First-principles data

compound, symmetry, functional, mean interatomic distance between niobium and its 6 nearest neighbouring atoms [Å]
yttrium niobium oxide YNbO4, P2/c, GGA-PBEsol, 2.023